[rev-vdW-DF2] atomic chlorine on Cu(100), most favorable site, 1.7 Cl atoms nm⁻²: max. host atom displacement = 0.06 angstrom, host-lattice strain energy = 0.05 eV
[rev-vdW-DF2] the transition state for diffusion of F into the Si-terminated PtSi(011) surface, axes b < a < c, the most weakly bound atom of an adsorbed layer of 5.1 F atoms/nm² (4 per cell), with the others left on the surface, between its most stable site on the surface and that up to 2.37 Å deep (remark: the saddle leads to a state with a displaced host atom): maximum displacement d_max of any host atom in response to all F in the supercell = 3.12 angstrom, E_strain of the host lattice (whole cell, due to all F atoms) = 3.75 eV
[rev-vdW-DF2] interstitial oxygen just below the tungsten (100) surface, most stable subsurface site within 2.15 Å of the surface, 1.2 O per nm²: max. host atom displacement = 0.74 angstrom, host-lattice strain energy = 1.93 eV
[rev-vdW-DF2] P* on Al-terminated Al3Ti(110), most favorable site, 1.4 P atoms nm⁻²: max. host atom displacement = 0.28 angstrom, host-lattice strain energy = 0.35 eV